DFT results

| Compound | Method | Valence band lineup (film measured from the substrate) [eV] | Conduction band lineup (film measured from the substrate) [eV] |
|---|---|---|---|
| Ta3N5(001)/Sr2Si(001) heterointerface | r2SCAN+rVV10 with HSE06 band edges | -2.08 | -0.63 |
| KAuO2(011)/Ba4Ta2O9(10-12) heterointerface | r2SCAN+rVV10 with HSE06 band edges | 0.12 | -2.58 |
| LiZnN(110)/cubic CdSe(110) heterointerface | r2SCAN+rVV10 with HSE06 band edges | 0.30 | 0.81 |
| Cm ScAl3N4(010) [wurtzite (11-20)] on I41/amd BaCu2O2(100) | r2SCAN+rVV10 with HSE06 band edges | -0.28 | 2.18 |